hexagonal GeY₂ in P-62m by r²SCAN -> width of the hyperbolic range of photon energy 0.00 eV, chroma C* 2, lightness L* 74, redness a* -1, yellowness b* 2, least plasma energy over polarisations 1.35 eV
hexagonal LiMo₂O₈Tl₃ in P6₃mc, (21-30) face by r²SCAN (remark: perhaps lowered by a distortion) -> surface energy 0.27 J/m2
tetragonal GeLi₂O₄Sr in I-42m by r²SCAN -> lattice thermal conductivity along a at 300 K by the Boltzmann equation in r2SCAN 5.77 W/(m K), lattice thermal conductivity along b at 300 K by the Boltzmann equation in r2SCAN 5.77 W/(m K), lattice thermal conductivity along c at 300 K by the Boltzmann equation in r2SCAN 4.93 W/(m K), free path beyond which half of the heat is carried at 300 K by the Boltzmann equation in r2SCAN 19.5 nm, mean lattice thermal conductivity with one isotope of each element at 300 K by the Boltzmann equation in r2SCAN 5.56 W/(m K), share of the heat-carrying phonons' scattering that is by four-phonon collisions at 300 K by the Boltzmann equation in r2SCAN 6.0 %
monoclinic Ga₂Mn₃O₈ in C2/m by r²SCAN+U -> Debye mean of the sound speeds 3.96 km/s, highest sound speed in any direction 8.77 km/s, lowest sound speed in any direction 2.76 km/s, acoustic impedance of a polycrystal 32.6 MRayl, least lattice thermal conductivity at 300 K by Cahill's model 1.25 W/(m K)
monoclinic GaNa₃S₃ in P2₁/c by DD-r²SCANH with spin-orbit coupling -> computed band gap 5.18 eV
monoclinic IrO₆Y₂ in P2₁/c by r²SCAN -> formation energy -2.47 eV/atom
stannite CdCu₂GeTe₄, temperature: 300, mass of: Cd, mass: 9.0 by Boltzmann equation in r²SCAN+rVV10, with Cd's mass set to 9 -> share of the lattice thermal conductivity that is tunnelling between modes at 300 K by the Boltzmann equation in r2SCAN, with one element's mass changed 1.19 %, share of the heat-carrying phonons' scattering that is by four-phonon collisions at 300 K by the Boltzmann equation in r2SCAN, with one element's mass changed 17.8 %, free path beyond which half of the heat is carried at 300 K by the Boltzmann equation in r2SCAN, with one element's mass changed 107.9 nm, lattice thermal conductivity along a at 300 K by the Boltzmann equation in r2SCAN, with one element's mass changed 7.14 W/(m K), lattice thermal conductivity along b at 300 K by the Boltzmann equation in r2SCAN, with one element's mass changed 7.14 W/(m K), lattice thermal conductivity along c at 300 K by the Boltzmann equation in r2SCAN, with one element's mass changed 5.36 W/(m K)
Si-wadeite (K₂O₉Si₄) by r²SCAN+rVV10 -> density 3.11 g/cm³, energy above competing phases -20 meV/atom, cohesive energy 6.03 eV/atom; vs experiment: K2O9Si4 (phase not stated): density 2.335 g/cm³
scheelite-type O₄PbW in I4₁/a, (112) face by r²SCAN+rVV10 -> surface energy 0.54 J/m2
zircon-type CrO₄Tb by r²SCAN+U -> bulk modulus 141 GPa
B2 MgRh by PBEsol -> net magnetic moment 0.00 μB/atom
monoclinic Al₂O₆Sr₃ in C2/c by HSE06 -> computed band gap 5.07 eV; vs experiment: Al2O6Sr3 (Pa-3): band gap 6.3 eV
monoclinic ordered AuTe₀.₅S₀.₅ in Cm by r²SCAN -> net magnetic moment 0.00 μB/atom
tetragonal Al₂CuLiTe₄ in I-4 by r²SCAN+rVV10 -> lattice thermal conductivity along a at 300 K by the Boltzmann equation in r2SCAN 7.00 W/(m K), lattice thermal conductivity along b at 300 K by the Boltzmann equation in r2SCAN 7.00 W/(m K), lattice thermal conductivity along c at 300 K by the Boltzmann equation in r2SCAN 7.30 W/(m K), free path beyond which half of the heat is carried at 300 K by the Boltzmann equation in r2SCAN 148.2 nm, mean lattice thermal conductivity with one isotope of each element at 300 K by the Boltzmann equation in r2SCAN 7.27 W/(m K), share of the heat-carrying phonons' scattering that is by four-phonon collisions at 300 K by the Boltzmann equation in r2SCAN 15.8 %
triclinic Ni₁₁O₂₆V₆ in P-1 by r²SCAN+U -> shear modulus 68 GPa, Young's modulus 173 GPa
cubic ordered Mg₀.₇₅Cd₀.₂₅S in P-43m by r²SCAN -> density 2.79 g/cm³, energy above competing phases 24 meV/atom, cohesive energy 3.69 eV/atom